Calculated properties

- ordered Ta₀.₅Nb₀.₅As₀.₂₅P₀.₇₅ (Pmm2), +2.4% uniaxial strain along [100], other dimensions held: optB86b-vdW (remark: doubtful: the k-mesh, or the interpolation on it, may be too coarse) density of states N(E) averaged over approximately E_F ± 0.2 eV 0.127 states/eV per atom
- ordered YRe₂Si₀.₅Ge₀.₅C (Amm2), -1.2% biaxial strain in the (001) plane: DFT (r2SCAN) (remark: doubtful: the average over energy may be far from the value at the Fermi level itself, and can even change the other way) density of states N(E) averaged over approximately E_F ± 0.2 eV 0.479 states/eV per atom
- FeCo2Pt (Pmm2), +2.4% uniaxial strain along [010]: LDA (VWN) density of states N(E) averaged over approximately E_F ± 0.2 eV 0.995 states/eV per atom, spin polarization ratio near the Fermi energy -50.58 %, largest atomic spin magnetic moment 2.694 μ_B
- Se₄SnZr, 2D sheet: DFT (LDA) density of states N(E) averaged over approximately E_F ± 0.2 eV 0.203 states/eV per atom